| compound | space group | case | functional | remark | result |
|---|---|---|---|---|---|
| rhombohedral perovskite LAO | - | interstitial H diffusion, path: the lowest for long-range travel, charge +1 | DFT (PBEsol) | an unconfirmed saddle; not checked against measurements | activation barrier for hopping 0.23 eV |
| 4H-silicon carbide | - | vacancy-mediated Sn diffusion on the Si sublattice, path: the lowest for long-range travel within one plane, charge -2 | DFT (r2SCAN) | a rival form or path lies close; the supercell may bias an open shell's anisotropy; not checked against measurements | dE_m/dε for in-plane biaxial strain, (001) plane (ε > 0 in tension) 23 meV/%; minimum strain derivative of the migration barrier over orientations, uniaxial stress along [100] (tensile strain positive) -83 meV/%; upper limit over orientations of the slope of hopping barrier versus tensile strain, uniaxial loading along [100] 176 meV/% |
| alpha-quartz SiO2 | P3221 | P on Si's site next to a vacancy of O, net spin 0 μB at charge +1 and 1 μB at charge 0, in a metastable form at charge 0 | DFT (r2SCAN) | such energies were too low in their lab check | vertical absorption energy for exciting an electron from the defect at charge 0 to the conduction band 4.09 eV; vertical optical emission energy, defect to valence band, charge 0 before capture 2.52 eV |
| (Bi, F)-codoped TiO₂ in the α-PbO₂ structure (1 Bi_Ti + 1 F_O in 8 f.u.) | - | lowest arrangement found, stress-free, space group P1 | HSE06 on r2SCAN+rVV10 geometries | not checked against measurements; the α-PbO2-type cell is partly reconstructed; the α-PbO2-type cell's phonons weren't tested | computed bandgap 3.1 eV |